First-principles data

YNi<sub>12</sub> (space group I4/mmm, No. 139)
functional: PBE
calculated band-gap energy: 0.00 eV

ferric oxide (Fe<sub>2</sub>O<sub>3</sub>) (space group C2/c, No. 15)
functional: r2SCAN+U
maximum local magnetic moment: 3.91 Bohr magnetons
saturation magnetisation μ_0M_s: 0.00 T
energy of the lowest non-ferromagnetic order relative to the ferromagnetic state: -218.9 meV per magnetic atom
lab value: Fe2O3 (maghemite): saturation magnetisation 0.54 T; Fe2O3 (α, corundum, R-3c): ordered moment 5 μB (for Fe, approximate, neutron diffraction)

Sc<sub>6</sub>Ta<sub>3</sub>N<sub>7</sub> (space group P-3m1, No. 164), NSP calculation
functional: r²SCAN
ΔE<sub>f</sub>: -1.78 eV/atom

Cs3OCl (space group Pnma)
functional: PBE
ΔE<sub>f</sub>: -1.39 eV/atom